Computed values

DFT-HSE06 predicts that K₃Tl₂InI₆ (potassium thallium indium iodide) in Cm has a mean distance from Tl to its 6 nearest neighbours of 3.560 Å and a mean distance from In to its 6 nearest neighbours of 3.546 Å.